Q: What does HISS give for La3Pd4 (R-3)?
A: The DOS within ~0.4 eV of EF is 0.495 states/eV per atom.

Q: What does r²SCAN-L give for tantalum disilicide (TaSi2) (P3112)?
A: The DOS within ~0.4 eV of EF is 0.292 states/eV per atom.

Task: estimate the GGA-PBEsol result for the (110) surface of Hf4ZrC2N3 (C2/m) (9.1 Å film).
Answer: calculated band-gap energy 0.00 eV

Task: estimate the HSE result for Nb6ON5 (I4/mmm).
Answer: DOS within ~0.4 eV of EF 0.441 states/eV per atom

Q: What does LDA give for the Pb_As defect (4-fold site) in Ca2Cu4GeAs3 (C222) (1 in 9)?
A: The DOS within ~0.4 eV of EF is 0.274 states/eV per atom.

Task: estimate the r²SCAN result for an isolated sheet of VTe4 (P4/nbm) (2 layers).
Answer: work function 5.05 eV

Q: What does MS-PBEl give for SrCaSi (F-43m)?
A: The calculated minimum direct band gap is 0.666 eV.

Task: estimate the r²SCAN result for the neutral Ga_i defect in ordered In4.5Ga0.5Sn (P4/mmm) (24-atom cell, from the pure elements) (remark: doubtful: it includes the strain energy of another functional's geometry).
Answer: E_form 0.37 eV

Q: What does vdW-DF2 give for a neutral Y vacancy in YPo (Fm-3m) (32-atom cell)?
A: The DOS within ~0.4 eV of EF is 0.674 states/eV per atom.

Task: estimate the SevenNet-l3i5 (machine-learned potential) result for KScRu2O6 (Imm2).
Answer: ΔHf -1.58 eV/atom

Q: What does HSE give for MnPd3Al4(110) (P4/mmm) (4.2 Å film)?
A: The calculated band-gap energy is 0.00 eV.

Q: What does r²SCAN give for WRu3(100) (I4/mmm) (9.5 Å film)?
A: The work function is 4.65 eV.